reaction Ru(EtCp)(dmpd)* → Ru(dmpd)* + (EtCp)* on Ru(0001) precovered with 10.1 H per nm², 1.59 nm² cell, dmpd: 2,4-dimethylpentadienyl | r2SCAN+rVV10//rev-vdW-DF2 (remark: the same calculation in rev-vdW-DF2 missed its lab check on clean surfaces' barriers; the layer rearranges into a higher form than its reference, and a lower one may exist; the search may have missed a lower arrangement of the layer; DFT didn't follow the whole path; the saddle is mainly another motion than the bond's breaking) | activation energy from the adsorbed reactant 1.60 eV
gaseous AlHMe2, name: hydridodimethylaluminium (DMAH) | ωB97M-V//ωB97X-D3(BJ) (remark: the ion is at best metastable) | contribution of aluminum 3p atomic orbitals to the molecular orbital holding the excess electron in the relaxed anion 63 % | contribution of aluminum 3s atomic orbitals to the molecular orbital holding the excess electron in the relaxed anion 13 % | contribution of hydrogen 1s atomic orbitals to the molecular orbital holding the excess electron in the relaxed anion 7 % | excess-electron orbital weight outside the occupied free-atom shells (relaxed anion) 12 % | r.m.s. radius of the attached electron's orbital in the geometry-optimised anion 2.5 Å
amorphous WO3 with 4.1 OH/nm² (model of the native oxide on W), reaction O-H* + HfCl4 → O-HfCl3* + HCl at a full inhibitor layer of acetic acid (bound by AcOH + OH* → C2H3O2* + H2O; 3.4 per nm²), 1.46 nm² surface unit cell, gas-phase pressure of 10 Pa | transition-state theory on r2SCAN+rVV10 (remark: not checked against measurements; from a constrained structure, not a true saddle; one patch of a glass that a learned potential made; with estimated vibrations) | log10 of the site-normalized net reaction rate in s⁻¹ at 150 °C, with competing channels neglected -5.6 | log10 of the site-normalized net reaction rate in s⁻¹ at 250 °C, with competing channels neglected -2.8 | log10 of the site-normalized net reaction rate in s⁻¹ at 350 °C, with competing channels neglected -2.4
wurtzite Al0.75Sc0.25N containing 12.5 at.% yttrium relative to total cations, fully relaxed, single Al30Sc12Y6N48 SQS | r2SCAN+rVV10 | effective coordination number (ECN) of N 3.6 | mean interatomic distance from N to its bonded neighbors 1.962 Å
MgO in Fm-3m, vacancy on O's site, charge +2 | HSE06 hybrid DFT (remark: a lower structure may have been missed; this charge state may not be the stable one) | distance of the 6 nearest-neighbour Mg atoms from the vacant lattice site 2.27 Å
a-In–Ga–Zn–O with cation ratio In:Ga:Zn = 4:1:1, O atom (bonded to 2 In and 1 Ga; 2.85 Å from the defect) at an O vacancy holding one H (charge +1; as H on metal; the missing O was bonded to 1 In and 2 Ga; nearest metals Ga at 1.8 Å, In at 2.3 Å, Ga at 2.7 Å, In at 3.6 Å and In at 3.6 Å) | HSE06 on r2SCAN geometries (remark: such values missed their lab check; a learned potential made the glass) | nuclear quadrupole coupling constant C_Q of ¹⁷O 3.58 MHz
(111)-oriented TiN with O on every N site of the next growth layer and H attached to one of every three such O atoms, O atom (bonded to N, and to Ti of the surface) of intact adsorbed NO, adsorbed at an areal density of 1.08/nm² | r2SCAN ΔSCF on r2SCAN+rVV10 geometries (remark: not checked against measurements; an idealized termination; a bond of the surface opens) | O 1s binding energy shift relative to O bonded to 2 H in gas-phase H2O, with the work function of the adsorbate-free surface added -5.51 eV | initial-state (IS) shift of the O 1s core-electron binding energy from that of O attached to 2 H in gaseous H2O, corrected by adding the adsorbate-free surface's work function -0.04 eV | screening contribution ΔE_scr to the O 1s XPS shift from O with 2 H nearest neighbours in H2O vapour, after adding the surface's pre-adsorption work function -5.47 eV
YCoC2 in Amm2, r2SCAN structure, axes a < b < c | r2SCAN meta-GGA | areal ballistic conductance for transport normal to the (111) plane 0.282 ×10¹⁵ S/m²
freestanding ZrO2 membrane with (001) faces and 6 cation layers, derived from the polar oIII polymorph (Pca2_1), polar axis c, with 2 × (O added as a peroxide) on each face per 27 Å² cell, faces named by its polarization as cut | r2SCAN+rVV10 (remark: not checked against measurements; the film left that phase as it relaxed, and what it became depends on the search) | mean bond length of peroxide O bound to 2 cations (at the polarization's negative face) 2.15 Å | mean Bader charge of peroxide O bound to 2 cations (at the polarization's negative face) -0.69 e
monoclinic B4C in Cm, no. 8, H in an interstitial position (H_i) | HSE06 hybrid DFT (remark: a lower state may be missing) | most positive stable charge state 1 e | lowest stable charge state -1 e
Mo5 cluster on freestanding monolayer MoS2 with one in 16 top S atoms missing, putative global minimum, unreacted with the surface | rev-vdW-DF2 (remark: the same calculation in r2SCAN+rVV10 missed its lab check; each separated part has a vacancy of its own) | Eb = [n E_adatom/slab − E_cluster/slab − (n − 1) E_slab]/n 0.46 eV
reaction PtOCl(g) + e⁻ → PtCl(g) + O⁻(g) | B2GP-PLYP-D3(BJ)//ωB97X-D3(BJ) (remark: not checked against measurements; a ground state's spin is unsure) | thermodynamic energy threshold E_thr at 0 K 2.50 eV